Calculated properties

HfZrBiSb (P-6m2), 121Sb Mössbauer spectroscopy by r²SCAN+rVV10 → isomer shift against InSb (Sb) 1.96 mm/s, quadrupole coupling (Sb) -1.50 mm/s, field gradient Vzz (Sb) 3.41 ×10²¹ V/m², field gradient's asymmetry (Sb) 0.00
Na3Cd2SbO6 (C2/m), 121Sb Mössbauer spectroscopy by r2SCAN → isomer shift against InSb (Sb) 7.36 mm/s, quadrupole coupling (Sb) 0.90 mm/s, field gradient Vzz (Sb) -2.05 ×10²¹ V/m², field gradient's asymmetry (Sb) 0.49
V12Ga3Sb (Pmmm), 121Sb Mössbauer spectrum by r2SCAN → isomer shift against InSb (Sb) 3.31 mm/s, quadrupole coupling (Sb) -1.20 mm/s, field gradient Vzz (Sb) 2.74 ×10²¹ V/m², field gradient's asymmetry (Sb) 0.23
Ag2SbS3 (Immm), 121Sb Mössbauer spectroscopy by r2SCAN → isomer shift against InSb (Sb) -5.48 mm/s, quadrupole coupling (Sb) 0.42 mm/s, field gradient Vzz (Sb) -0.95 ×10²¹ V/m², field gradient's asymmetry (Sb) 0.75
Ba2MgSbO6 (R-3m), 121Sb Mössbauer spectroscopy by r2SCAN → isomer shift against InSb (Sb) 8.11 mm/s, quadrupole coupling (Sb) 0.46 mm/s, field gradient Vzz (Sb) -1.05 ×10²¹ V/m², field gradient's asymmetry (Sb) 0.00
Sc5Sn2Sb (I4/mcm), 121Sb Mössbauer spectroscopy by r2SCAN → isomer shift against InSb (Sb) 1.74 mm/s, quadrupole coupling (Sb) -0.60 mm/s, field gradient Vzz (Sb) 1.38 ×10²¹ V/m², field gradient's asymmetry (Sb) 0.00
La2Au2Sb (P4/mbm), 121Sb Mössbauer spectroscopy by r²SCAN+rVV10 → isomer shift against InSb (Sb) -0.08 mm/s, quadrupole coupling (Sb) 11.28 mm/s, field gradient Vzz (Sb) -25.7 ×10²¹ V/m², field gradient's asymmetry (Sb) 0.00
SbSe6IF6 (P2/c), 121Sb Mössbauer spectroscopy by r²SCAN+rVV10 → isomer shift against InSb (Sb) 9.87 mm/s, quadrupole coupling (Sb) -0.61 mm/s, field gradient Vzz (Sb) 1.40 ×10²¹ V/m², field gradient's asymmetry (Sb) 0.93
CsZnSbSe3 (P2_1/m), 121Sb Mössbauer spectroscopy by r²SCAN+rVV10 → isomer shift against InSb (Sb) -7.56 mm/s, quadrupole coupling (Sb) 4.61 mm/s, field gradient Vzz (Sb) -10.5 ×10²¹ V/m², field gradient's asymmetry (Sb) 0.09
Zr2CSb (P6_3/mmc), 121Sb Mössbauer spectroscopy by r2SCAN → isomer shift against InSb (Sb) 0.30 mm/s, quadrupole coupling (Sb) 9.16 mm/s, field gradient Vzz (Sb) -20.9 ×10²¹ V/m², field gradient's asymmetry (Sb) 0.00
Ba5Sb (C2/m), 121Sb Mössbauer spectrum by r2SCAN → isomer shift against InSb (Sb) 0.86 mm/s, quadrupole coupling (Sb) 4.81 mm/s, field gradient Vzz (Sb) -11.0 ×10²¹ V/m², field gradient's asymmetry (Sb) 0.56
Ni2InSbO6 (R3), 121Sb Mössbauer spectroscopy by r2SCAN → isomer shift against InSb (Sb) 7.20 mm/s, quadrupole coupling (Sb) -0.84 mm/s, field gradient Vzz (Sb) 1.92 ×10²¹ V/m², field gradient's asymmetry (Sb) 0.00
In4SbS8 (Cm), 121Sb Mössbauer spectroscopy by r²SCAN+rVV10 → isomer shift against InSb (Sb) -3.26 mm/s, quadrupole coupling (Sb) 8.21 mm/s, field gradient Vzz (Sb) -18.7 ×10²¹ V/m², field gradient's asymmetry (Sb) 0.15
Rb4K2BiSb (P-6m2), 121Sb Mössbauer spectroscopy by r²SCAN+rVV10 → isomer shift against InSb (Sb) 0.84 mm/s, quadrupole coupling (Sb) -0.98 mm/s, field gradient Vzz (Sb) 2.25 ×10²¹ V/m², field gradient's asymmetry (Sb) 0.00
C10H16ClN2S4Sb (P-1), 121Sb Mössbauer spectroscopy by r²SCAN+rVV10 → isomer shift against InSb (Sb) -5.78 mm/s, quadrupole coupling (Sb) 8.34 mm/s, field gradient Vzz (Sb) -19.0 ×10²¹ V/m², field gradient's asymmetry (Sb) 0.16
Fe4BiSb12 (Im-3), 121Sb Mössbauer spectroscopy by r2SCAN → isomer shift against InSb (Sb) -1.08 mm/s, quadrupole coupling (Sb) 8.80 mm/s, field gradient Vzz (Sb) -20.1 ×10²¹ V/m², field gradient's asymmetry (Sb) 0.73
(H3O)SbF6 (I2_13), 121Sb Mössbauer spectroscopy by r²SCAN+rVV10 → isomer shift against InSb (Sb) 10.08 mm/s, quadrupole coupling (Sb) -0.37 mm/s, field gradient Vzz (Sb) 0.84 ×10²¹ V/m², field gradient's asymmetry (Sb) 0.00
ScPd2Sb (I4/mmm), 121Sb Mössbauer spectrum by r2SCAN → isomer shift against InSb (Sb) 1.95 mm/s, quadrupole coupling (Sb) -9.68 mm/s, field gradient Vzz (Sb) 22.1 ×10²¹ V/m², field gradient's asymmetry (Sb) 0.00
MnSbSe2Br (Pnma), 121Sb Mössbauer spectrum by r²SCAN+rVV10 → isomer shift against InSb (Sb) -6.11 mm/s, quadrupole coupling (Sb) 7.70 mm/s, field gradient Vzz (Sb) -17.6 ×10²¹ V/m², field gradient's asymmetry (Sb) 0.06
Rb2SrInSb2 (Ibam), 121Sb Mössbauer spectroscopy by r²SCAN+rVV10 → isomer shift against InSb (Sb) 0.36 mm/s, quadrupole coupling (Sb) 10.07 mm/s, field gradient Vzz (Sb) -23.0 ×10²¹ V/m², field gradient's asymmetry (Sb) 0.95
Ca2Rh3Sb (R-3m), 121Sb Mössbauer spectroscopy by r2SCAN → isomer shift against InSb (Sb) 2.82 mm/s, quadrupole coupling (Sb) 2.96 mm/s, field gradient Vzz (Sb) -6.74 ×10²¹ V/m², field gradient's asymmetry (Sb) 0.00
BaPtSb (I4_1md), 121Sb Mössbauer spectroscopy by r²SCAN+rVV10 → isomer shift against InSb (Sb) 1.20 mm/s, quadrupole coupling (Sb) 4.64 mm/s, field gradient Vzz (Sb) -10.6 ×10²¹ V/m², field gradient's asymmetry (Sb) 0.28
Na2TlSb (Fm-3m), 121Sb Mössbauer spectroscopy by r²SCAN+rVV10 → isomer shift against InSb (Sb) 0.16 mm/s, quadrupole coupling (Sb) 0.00 mm/s
VSbS3 (Pnma), 121Sb Mössbauer spectrum by r²SCAN+rVV10 → isomer shift against InSb (Sb) -5.49 mm/s, quadrupole coupling (Sb) 10.51 mm/s, field gradient Vzz (Sb) -24.0 ×10²¹ V/m², field gradient's asymmetry (Sb) 0.26
CuSbS3 (R-3), 121Sb Mössbauer spectroscopy by r²SCAN+rVV10 → isomer shift against InSb (Sb) 1.19 mm/s, quadrupole coupling (Sb) -0.30 mm/s, field gradient Vzz (Sb) 0.68 ×10²¹ V/m², field gradient's asymmetry (Sb) 0.00
CaPd2Sb (R-3m), 121Sb Mössbauer spectroscopy by r2SCAN → isomer shift against InSb (Sb) 2.20 mm/s, quadrupole coupling (Sb) -1.05 mm/s, field gradient Vzz (Sb) 2.38 ×10²¹ V/m², field gradient's asymmetry (Sb) 0.00
RhSbTe4 (P2/m), 121Sb Mössbauer spectroscopy by r²SCAN+rVV10 → isomer shift against InSb (Sb) -2.95 mm/s, quadrupole coupling (Sb) -3.06 mm/s, field gradient Vzz (Sb) 6.98 ×10²¹ V/m², field gradient's asymmetry (Sb) 0.78
KBaSbO4 (I4mm), 121Sb Mössbauer spectroscopy by r2SCAN → isomer shift against InSb (Sb) 7.47 mm/s, quadrupole coupling (Sb) 10.17 mm/s, field gradient Vzz (Sb) -23.2 ×10²¹ V/m², field gradient's asymmetry (Sb) 0.00
VSbO2F6 (P-1), 121Sb Mössbauer spectroscopy by r²SCAN+rVV10 → isomer shift against InSb (Sb) 9.51 mm/s, quadrupole coupling (Sb) -3.58 mm/s, field gradient Vzz (Sb) 8.16 ×10²¹ V/m², field gradient's asymmetry (Sb) 0.41
Sr2InSbS5 (Cmc2_1), 121Sb Mössbauer spectroscopy by r²SCAN+rVV10 → isomer shift against InSb (Sb) -7.96 mm/s, quadrupole coupling (Sb) 6.50 mm/s, field gradient Vzz (Sb) -14.8 ×10²¹ V/m², field gradient's asymmetry (Sb) 0.05
Ba4BiSbO (I4mm), 121Sb Mössbauer spectroscopy by r²SCAN+rVV10 → isomer shift against InSb (Sb) 1.29 mm/s, quadrupole coupling (Sb) 1.11 mm/s, field gradient Vzz (Sb) -2.53 ×10²¹ V/m², field gradient's asymmetry (Sb) 0.00
La2Ni4Sn3Sb (P-4m2), 121Sb Mössbauer spectroscopy by r2SCAN → isomer shift against InSb (Sb) 1.19 mm/s, quadrupole coupling (Sb) 7.67 mm/s, field gradient Vzz (Sb) -17.5 ×10²¹ V/m², field gradient's asymmetry (Sb) 0.00